Simulation summary

compound	symmetry	method	nearest-neighbour bond length d(Sc–O) [Å]	nearest-neighbour bond length d(Np–O) [Å]	nearest-neighbour bond length d(Sr–O) [Å]
Sr$_2$ScNpO$_6$	P2$_1$/c	r2SCAN+U	2.12	2.14	2.51